Simulation summary

low-density a-InGaZnO4 model with ρ = 5.24 g·cm⁻³, O atom (bonded to 1 In, 1 Ga and 1 Zn; 2.31 Å from the defect) at an O vacancy (charge +2; the missing O was bonded to 2 Ga and 2 Zn; nearest metals Zn at 1.8 Å, Zn at 2.5 Å, Ga at 2.5 Å, Ga at 2.6 Å and Zn at 3.5 Å) by DFT (r2SCAN) (remark: such values missed their lab check; a learned potential made the glass; includes a lasting rearrangement of the glass) -> ¹⁷O quadrupolar coupling constant C_Q 6.09 MHz, asymmetry ηQ of the quadrupole coupling tensor 0.17